Compound  Space group  System  Theory  Remark  Result
CaCoAsO4F  C2/c  neutral Ca vacancy, 32-atom cell  r²SCAN  -  mean outward relaxation of the nearest neighbours around the defect 0.153 angstrom; largest displacement of a host atom 0.236 angstrom
Y2Pd4ZnSi3  No. 115  neutral Pd vacancy (VPd) (site 1 of 3), 30 atoms/cell  r²SCAN  -  mean outward relaxation of the nearest neighbours around the defect -0.092 angstrom; largest displacement of a host atom 0.190 angstrom
RuPt  No. 129  neutral Pt vacancy (VPt), 36 atoms/cell  r²SCAN  -  mean outward relaxation of the nearest neighbours around the defect -0.046 angstrom; largest displacement of a host atom 0.094 angstrom
Sc4PdAu2Ga  No. 166  neutral Pd-on-Sc antisite defect (PdSc) (14-fold site), 32 atoms/cell  r²SCAN  -  mean outward relaxation of the nearest neighbours around the defect -0.009 angstrom; largest displacement of a host atom 0.298 angstrom
SrLaPSe  No. 160  neutral Se-on-P antisite defect (SeP), 28 atoms/cell  r²SCAN  -  mean outward relaxation of the nearest neighbours around the defect 0.084 angstrom; largest displacement of a host atom 0.105 angstrom
Ge6SiC  No. 1  neutral Ge vacancy (VGe) (site 1 of 6), 32 atoms/cell  PBEsol  doubtful: the result may have an error that comes from the set-up or the analysis  mean outward relaxation of the nearest neighbours around the defect 0.428 angstrom
ordered Ta0.25Nb0.75Mo  No. 47  neutral Mo-on-Nb antisite defect (MoNb) (site 1 of 2), 32 atoms/cell  r²SCAN  -  mean outward relaxation of the nearest neighbours around the defect -0.024 angstrom; largest displacement of a host atom 0.025 angstrom
Heusler ErPd2In  -  neutral Pd vacancy (VPd), 32 atoms/cell  PBEsol  -  mean outward relaxation of the nearest neighbours around the defect -0.031 angstrom; largest displacement of a host atom 0.109 angstrom
Ta2CrFe3  R-3m  neutral Ta-on-Cr antisite, 24-atom cell  r²SCAN  -  mean outward relaxation of the nearest neighbours around the defect 0.040 angstrom; largest displacement of a host atom 0.060 angstrom
Ga4NP2As  No. 6  neutral Ga-on-P antisite defect (GaP) (site 2 of 2), 32 atoms/cell  r²SCAN  -  mean outward relaxation of the nearest neighbours around the defect 0.071 angstrom; largest displacement of a host atom 0.186 angstrom
Nb2RhAu2  Immm  neutral Rh vacancy, 35-atom cell  r²SCAN  -  mean outward relaxation of the nearest neighbours around the defect -0.010 angstrom; largest displacement of a host atom 0.073 angstrom
Zr6GeSb2  P31m  neutral Zr-on-Sb antisite, 27-atom cell  r²SCAN  -  mean outward relaxation of the nearest neighbours around the defect 0.018 angstrom; largest displacement of a host atom 0.183 angstrom
MgPd6Zn5  Cmmm  neutral Mg-on-Zn antisite (site 3 of 3), 36-atom cell  r²SCAN  -  mean outward relaxation of the nearest neighbours around the defect 0.024 angstrom; largest displacement of a host atom 0.043 angstrom
ZnGa2SnN4  No. 82  neutral Zn-on-Sn antisite defect (ZnSn), 40 atoms/cell  r²SCAN  -  mean outward relaxation of the nearest neighbours around the defect -0.037 angstrom; largest displacement of a host atom 0.060 angstrom
ordered GaP0.625Sb0.375  No. 146  neutral P-on-Ga antisite defect (PGa) (next to 2 P and 2 Sb), 32 atoms/cell  r²SCAN  -  mean outward relaxation of the nearest neighbours around the defect -0.048 angstrom; largest displacement of a host atom 0.376 angstrom
CsAgAu2Se2  No. 12  neutral Cs vacancy (VCs), 36 atoms/cell  r²SCAN  -  mean outward relaxation of the nearest neighbours around the defect -0.011 angstrom; largest displacement of a host atom 0.044 angstrom
Ti5Ru4Ga  No. 123  neutral Ru vacancy (VRu) (site 2 of 2), 40 atoms/cell  r²SCAN  -  mean outward relaxation of the nearest neighbours around the defect -0.074 angstrom; largest displacement of a host atom 0.077 angstrom
Y6VO12  R-3  neutral O vacancy (next to 4 Y), 38-atom cell  PBEsol  -  mean outward relaxation of the nearest neighbours around the defect 0.180 angstrom; largest displacement of a host atom 0.281 angstrom
BaMg4Ge3  P4/mmm  neutral Mg vacancy, 32-atom cell  r²SCAN  -  mean outward relaxation of the nearest neighbours around the defect 0.044 angstrom; largest displacement of a host atom 0.217 angstrom
HgMoO4  No. 15  neutral Hg vacancy (VHg), 24 atoms/cell  r²SCAN  -  mean outward relaxation of the nearest neighbours around the defect 0.121 angstrom; largest displacement of a host atom 0.156 angstrom
ZrSn2Se6  No. 164  neutral Sn-on-Zr antisite defect (SnZr), 36 atoms/cell  r2SCAN+D3(BJ)  -  mean outward relaxation of the nearest neighbours around the defect 0.029 angstrom; largest displacement of a host atom 0.029 angstrom
Ba2LaCo2TaO8  No. 123  neutral O vacancy (VO) (next to 1 Ta), 28 atoms/cell  r²SCAN  -  mean outward relaxation of the nearest neighbours around the defect 0.176 angstrom; largest displacement of a host atom 0.241 angstrom
MgCu5  F-43m  neutral Mg-on-Cu antisite (6-fold site), 48-atom cell  r²SCAN  -  mean outward relaxation of the nearest neighbours around the defect 0.052 angstrom; largest displacement of a host atom 0.103 angstrom
MgHg3Te4  Pmn21  neutral Te vacancy (site 3 of 3), 32-atom cell  r²SCAN  -  mean outward relaxation of the nearest neighbours around the defect -0.144 angstrom; largest displacement of a host atom 1.951 angstrom